Task: estimate the transition-state theory on r2SCAN+rVV10 (no better than guessing on published processes) result for the initial uptake of (cyclopentadienyl)tris(dimethylamido)hafnium after the inhibitor butylamine (100 Pa; a full layer wherever it stays) on bare ruthenium(0001) versus amorphous HfO₂, OH coverage 6.7 nm⁻² (at 10 Pa precursor) (remark: this method missed its lab check on sticking probabilities; first steps on ideal surfaces, not a film's selectivity; one patch of a glass that a learned potential made; this approach missed its lab check on selectivity; uptake on Ru(0001) may be too high).
Answer: log10 of the uptake rate on Ru(0001) over that on HfO2 (150 °C) -13.9